DFT results

amorphous SiO₂ surface with an OH density of 4.1 nm⁻², reaction O-H* + MoCl5 → O-MoCl4* + HCl at a full inhibitor layer of acetic acid (bound by AcOH + OH* → C2H3O2* + H2O; 3.4 per nm²), less one molecule per cell,, cell footprint 1.45 nm², gas pressure set to 10 Pa by transition-state theory on HSE06-D3(BJ)//r2SCAN+rVV10 (remark: not checked against measurements; one patch of a glass that a learned potential made; the slab has a lower form; with estimated vibrations) => Arrhenius activation energy of the reaction from the adsorbed state (400 °C) 1.24 eV, log10 of the rate constant of the reaction from the adsorbed state in s⁻¹ (400 °C) 3.9, log10 of the reverse rate constant in s⁻¹ (400 °C) 5.7, log10 of the reaction probability per collision (400 °C) -5.6
(31-40) 180° domain wall in wurtzite CuI, stepped IDB* (a kink each 3½ cells), propagating through movement of those kinks by LDA on r2SCAN+rVV10 geometries (remark: not checked against measurements; a lower form on the path isn't counted) => wall energy 21.4 mJ/m², barrier for the whole wall to move one step 48.7 mJ/m²
initially bare GaN(10-10), after replacing 4.1 N per nm² by 3 Cl each, 0.99 nm² cell by r2SCAN+rVV10 (remark: a rebuilt layer, which a real surface needn't reach; from a provisional projection) => mean Cl-Ga ICOHP (added Cl bonded to 2 Ga) -4.83 eV, mean Cl-Ga bond order ICOBI (added Cl bonded to 2 Ga) 0.59
lone copper adatom at a close-packed step on Cu(100) whose edge has titanium in every second site by transition-state theory on RPBE with PBEsol's prefactor (remark: the same calculation in r2SCAN+rVV10 missed its lab check on barriers; the added element's arrangement is assumed; the prefactor is assumed, and may be tenfold off) => rate per path of descending the step by exchange (25 °C) 2.5e+08 s⁻¹, rate per path of descending the step by exchange (100 °C) 1.7e+09 s⁻¹, rate per path of descending the step by exchange (250 °C) 1.6e+10 s⁻¹, rate per path of descending the step by exchange (400 °C) 5.3e+10 s⁻¹